We ran RPBE ΔSCF on r2SCAN+rVV10 geometries on a surface Cu atom (bonded to 9 Cu, and to O of the adsorbate; 0.1 Å above the adsorbate-free surface's top heavy atom; one of 4 alike) beside intact adsorbed O2 on adsorbate-free Cu(111) (adsorption density 1.14 nm⁻²) and found that its Fermi-referenced Cu 2p3/2 XPS binding energy calibrated to a single measured peak is 932.36 eV and its Cu 2p3/2 chemical shift referenced to the substrate's own Cu 2p3/2 line is -0.45 eV.